First-principles data

Within binary-encounter-Bethe (BEB) theory on G0W0 levels//ωB97X-D3(BJ), gaseous Rh(OH)3 (name: trihydroxorhodium) (remark: not checked against measurements) is found to have an electron-impact ionization rate coefficient (Maxwellian electrons, kT = 2 eV) of 3.4e-16 m³/s, an electron-impact ionization rate coefficient (Maxwellian electrons, kT = 3 eV) of 2.6e-15 m³/s, an electron-impact ionization rate coefficient (Maxwellian electrons, kT = 5 eV) of 1.6e-14 m³/s and an electron-impact ionization rate coefficient (Maxwellian electrons, kT = 10 eV) of 8.2e-14 m³/s.

gaseous B(NMe2)2 (name: bis(dimethylamido)boron) was studied in binary-encounter-Bethe (BEB) theory on G0W0 levels//ωB97X-D3(BJ) (remark: not checked against measurements), where its electron-impact ionization rate coefficient (Maxwellian electrons, kT = 2 eV) equals 9.5e-16 m³/s, its electron-impact ionization rate coefficient (Maxwellian electrons, kT = 3 eV) equals 5.5e-15 m³/s, its electron-impact ionization rate coefficient (Maxwellian electrons, kT = 5 eV) equals 2.9e-14 m³/s and its electron-impact ionization rate coefficient (Maxwellian electrons, kT = 10 eV) equals 1.4e-13 m³/s.

Within binary-encounter-Bethe (BEB) theory on G0W0 levels//ωB97X-D3(BJ), gaseous BiF5 (name: bismuth pentafluoride) (remark: not checked against measurements) is found to have an electron-impact ionization rate coefficient (Maxwellian electrons, kT = 2 eV) of 1.8e-17 m³/s, an electron-impact ionization rate coefficient (Maxwellian electrons, kT = 3 eV) of 3.5e-16 m³/s, an electron-impact ionization rate coefficient (Maxwellian electrons, kT = 5 eV) of 4.4e-15 m³/s and an electron-impact ionization rate coefficient (Maxwellian electrons, kT = 10 eV) of 3.7e-14 m³/s.

gaseous Ru(PF3)5 (name: pentakis(trifluorophosphine)ruthenium) was studied in binary-encounter-Bethe (BEB) theory on G0W0 levels//ωB97X-D3(BJ) (remark: not checked against measurements), where its electron-impact ionization rate coefficient (Maxwellian electrons, kT = 2 eV) equals 4.5e-16 m³/s, its electron-impact ionization rate coefficient (Maxwellian electrons, kT = 3 eV) equals 3.6e-15 m³/s, its electron-impact ionization rate coefficient (Maxwellian electrons, kT = 5 eV) equals 2.6e-14 m³/s and its electron-impact ionization rate coefficient (Maxwellian electrons, kT = 10 eV) equals 1.6e-13 m³/s.

Within binary-encounter-Bethe (BEB) theory on G0W0 levels//ωB97X-D3(BJ), gaseous BMe2 (name: dimethylboron) (remark: not checked against measurements) is found to have an electron-impact ionization rate coefficient (Maxwellian electrons, kT = 2 eV) of 4.3e-16 m³/s, an electron-impact ionization rate coefficient (Maxwellian electrons, kT = 3 eV) of 2.5e-15 m³/s, an electron-impact ionization rate coefficient (Maxwellian electrons, kT = 5 eV) of 1.3e-14 m³/s and an electron-impact ionization rate coefficient (Maxwellian electrons, kT = 10 eV) of 6.4e-14 m³/s.

gaseous Zn(EtCp)2 (name: bis(ethylcyclopentadienyl)zinc) was studied in binary-encounter-Bethe (BEB) theory on G0W0 levels//ωB97X-D3(BJ) (remark: not checked against measurements), where its electron-impact ionization rate coefficient (Maxwellian electrons, kT = 2 eV) equals 1.7e-15 m³/s, its electron-impact ionization rate coefficient (Maxwellian electrons, kT = 3 eV) equals 1.1e-14 m³/s, its electron-impact ionization rate coefficient (Maxwellian electrons, kT = 5 eV) equals 6e-14 m³/s and its electron-impact ionization rate coefficient (Maxwellian electrons, kT = 10 eV) equals 2.8e-13 m³/s.

Within binary-encounter-Bethe (BEB) theory on G0W0 levels//ωB97X-D3(BJ), gaseous ScCl2(OiPr) (name: dichloro(isopropoxo)scandium) (remark: not checked against measurements) is found to have an electron-impact ionization rate coefficient (Maxwellian electrons, kT = 2 eV) of 3.7e-16 m³/s, an electron-impact ionization rate coefficient (Maxwellian electrons, kT = 3 eV) of 3.6e-15 m³/s, an electron-impact ionization rate coefficient (Maxwellian electrons, kT = 5 eV) of 2.6e-14 m³/s and an electron-impact ionization rate coefficient (Maxwellian electrons, kT = 10 eV) of 1.4e-13 m³/s.

gaseous ZrO(OH)2 (name: dihydroxooxozirconium) was studied in binary-encounter-Bethe (BEB) theory on Hartree-Fock orbitals with an ωB97M-V threshold (remark: not checked against measurements), where its electron-impact ionization rate coefficient (Maxwellian electrons, kT = 2 eV) equals 1.3e-16 m³/s, its electron-impact ionization rate coefficient (Maxwellian electrons, kT = 3 eV) equals 1.3e-15 m³/s and its electron-impact ionization rate coefficient (Maxwellian electrons, kT = 5 eV) equals 9.7e-15 m³/s.

gaseous MoBr(CO)2 (name: bromodicarbonylmolybdenum) was studied in binary-encounter-Bethe (BEB) theory on G0W0 levels//ωB97X-D3(BJ) (remark: not checked against measurements; a ground state's spin is unsure), where its electron-impact ionization rate coefficient (Maxwellian electrons, kT = 2 eV) equals 7.2e-16 m³/s, its electron-impact ionization rate coefficient (Maxwellian electrons, kT = 3 eV) equals 4.9e-15 m³/s, its electron-impact ionization rate coefficient (Maxwellian electrons, kT = 5 eV) equals 2.7e-14 m³/s and its electron-impact ionization rate coefficient (Maxwellian electrons, kT = 10 eV) equals 1.2e-13 m³/s.

Within binary-encounter-Bethe (BEB) theory on G0W0 levels//ωB97X-D3(BJ), gaseous Ni(CO)2 (name: dicarbonylnickel) (remark: not checked against measurements) is found to have an electron-impact ionization rate coefficient (Maxwellian electrons, kT = 2 eV) of 5.5e-16 m³/s, an electron-impact ionization rate coefficient (Maxwellian electrons, kT = 3 eV) of 3e-15 m³/s, an electron-impact ionization rate coefficient (Maxwellian electrons, kT = 5 eV) of 1.5e-14 m³/s and an electron-impact ionization rate coefficient (Maxwellian electrons, kT = 10 eV) of 6.8e-14 m³/s.

gaseous AsBr (name: arsenic monobromide) was studied in binary-encounter-Bethe (BEB) theory on G0W0 levels//ωB97X-D3(BJ) (remark: not checked against measurements), where its electron-impact ionization rate coefficient (Maxwellian electrons, kT = 2 eV) equals 4.6e-16 m³/s, its electron-impact ionization rate coefficient (Maxwellian electrons, kT = 3 eV) equals 3.2e-15 m³/s, its electron-impact ionization rate coefficient (Maxwellian electrons, kT = 5 eV) equals 1.8e-14 m³/s and its electron-impact ionization rate coefficient (Maxwellian electrons, kT = 10 eV) equals 7.7e-14 m³/s.

Within binary-encounter-Bethe (BEB) theory on G0W0 levels//ωB97X-D3(BJ), gaseous GaMe2(vinyl) (name: dimethyl(vinyl)gallium) (remark: not checked against measurements) is found to have an electron-impact ionization rate coefficient (Maxwellian electrons, kT = 2 eV) of 4e-16 m³/s, an electron-impact ionization rate coefficient (Maxwellian electrons, kT = 3 eV) of 3.3e-15 m³/s, an electron-impact ionization rate coefficient (Maxwellian electrons, kT = 5 eV) of 2.1e-14 m³/s and an electron-impact ionization rate coefficient (Maxwellian electrons, kT = 10 eV) of 1.1e-13 m³/s.

Within binary-encounter-Bethe (BEB) theory on G0W0 levels//ωB97X-D3(BJ), gaseous Me2S (name: dimethyl sulfide) (remark: not checked against measurements) is found to have an electron-impact ionization rate coefficient (Maxwellian electrons, kT = 2 eV) of 4.1e-16 m³/s, an electron-impact ionization rate coefficient (Maxwellian electrons, kT = 3 eV) of 2.8e-15 m³/s, an electron-impact ionization rate coefficient (Maxwellian electrons, kT = 5 eV) of 1.6e-14 m³/s and an electron-impact ionization rate coefficient (Maxwellian electrons, kT = 10 eV) of 7.9e-14 m³/s.

gaseous MgCp (name: (cyclopentadienyl)magnesium) was studied in binary-encounter-Bethe (BEB) theory on G0W0 levels//ωB97X-D3(BJ) (remark: not checked against measurements), where its electron-impact ionization rate coefficient (Maxwellian electrons, kT = 2 eV) equals 1.6e-15 m³/s, its electron-impact ionization rate coefficient (Maxwellian electrons, kT = 3 eV) equals 8e-15 m³/s, its electron-impact ionization rate coefficient (Maxwellian electrons, kT = 5 eV) equals 3.5e-14 m³/s and its electron-impact ionization rate coefficient (Maxwellian electrons, kT = 10 eV) equals 1.4e-13 m³/s.

gaseous RhF(CO)2 (name: dicarbonylfluororhodium) was studied in binary-encounter-Bethe (BEB) theory on G0W0 levels//ωB97X-D3(BJ) (remark: not checked against measurements), where its electron-impact ionization rate coefficient (Maxwellian electrons, kT = 2 eV) equals 2.6e-16 m³/s, its electron-impact ionization rate coefficient (Maxwellian electrons, kT = 3 eV) equals 2.1e-15 m³/s, its electron-impact ionization rate coefficient (Maxwellian electrons, kT = 5 eV) equals 1.4e-14 m³/s and its electron-impact ionization rate coefficient (Maxwellian electrons, kT = 10 eV) equals 7.6e-14 m³/s.

gaseous TiCl3(dmae) (name: trichloro(2-dimethylaminoethoxo)titanium) was studied in binary-encounter-Bethe (BEB) theory on G0W0 levels//ωB97X-D3(BJ) (remark: not checked against measurements), where its electron-impact ionization rate coefficient (Maxwellian electrons, kT = 2 eV) equals 5.7e-16 m³/s, its electron-impact ionization rate coefficient (Maxwellian electrons, kT = 3 eV) equals 5.2e-15 m³/s, its electron-impact ionization rate coefficient (Maxwellian electrons, kT = 5 eV) equals 3.7e-14 m³/s and its electron-impact ionization rate coefficient (Maxwellian electrons, kT = 10 eV) equals 2e-13 m³/s.